crystal, symmetry, system, method, result
tetragonal ordered MgSn₀.₅Ge₀.₅P₂(110) surface, I4̄, "top layer MgGeP₂, then P and, on the other side, top layer P, then MgSn", r²SCAN, averaged surface energy E_surf 0.81 J/m²; depth of empty surface states below the conduction band minimum 0.65 eV; mean tensile surface stress averaged over in-plane directions 0.6 N/m
tetragonal PdNiLaSi₂(101) surface, I4̄m2, "top layer La, then Ni and, on the other side, top layer Pd, then Si", r²SCAN, averaged surface energy E_surf 1.52 J/m²; mean tensile surface stress averaged over in-plane directions 1.7 N/m
orthorhombic Ir₂WTi₃(110) surface, Cmmm, "top layer half a plane of Ir, then Ti and W and, on the other side, top layer half a plane of Ir, then Ti and Ir", r²SCAN, averaged surface energy E_surf 2.90 J/m²; mean tensile surface stress averaged over in-plane directions 3.0 N/m
cubic SnCo₃B(100) surface, Pm3̄m, "top layer CoSn, then Co₂B and, on the other side, top layer Co₂B, then CoSn", r²SCAN, averaged surface energy E_surf 1.71 J/m²; mean tensile surface stress averaged over in-plane directions 1.9 N/m
tetragonal In₃Ru(001) surface, P4₂/mnm, "top layer RuIn, then In and, on the other side, top layer In, then In", r²SCAN, averaged surface energy E_surf 1.29 J/m²; mean tensile surface stress averaged over in-plane directions 0.8 N/m
LaNiRuSi2, I-4m2, "(001) surface, ending in half a plane of La over Si", r²SCAN, averaged surface energy E_surf 1.44 J/m²; mean tensile surface stress averaged over in-plane directions 1.0 N/m
Ba3Zn4Si2, C2/m, "(20-1) surface, ending in half a plane of Zn over Ba and, on the other side, ending in half a plane of Zn over Zn", r²SCAN, averaged surface energy E_surf 0.73 J/m²; mean tensile surface stress averaged over in-plane directions 0.2 N/m
Y3ZrN4, Cmmm, "(010) surface, ending in YZrN2 over N and, on the other side, ending in N over 2 Y", r²SCAN, averaged surface energy E_surf 1.25 J/m²; mean tensile surface stress averaged over in-plane directions 2.5 N/m
orthorhombic ordered Hg₀.₂₅Zn₀.₇₅S(100) surface, Pmn2₁, "top layer HgZnS₂, then S and, on the other side, top layer S, then 2 Zn", r²SCAN, averaged surface energy E_surf 0.41 J/m²; mean tensile surface stress averaged over in-plane directions 0.1 N/m
tetragonal Co₂NdB₂(001) surface, I4/mmm, "top layer Nd, then B and, on the other side, top layer B, then 2 Co", r²SCAN, averaged surface energy E_surf 1.85 J/m²; mean tensile surface stress averaged over in-plane directions 0.1 N/m
orthorhombic In₂Sc₅Te₂(110) surface, Cmce, "top layer Sc, then Sc and In and, on the other side, top layer Sc, then In", r²SCAN, averaged surface energy E_surf 1.09 J/m²; mean tensile surface stress averaged over in-plane directions 1.1 N/m
rhombohedral Ga₂Co₅Sm₂(101̄1) surface, R3̄m, "top layer Co, then Sm and, on the other side, top layer Sm, then Co", r²SCAN, averaged surface energy E_surf 1.59 J/m²; mean tensile surface stress averaged over in-plane directions 1.2 N/m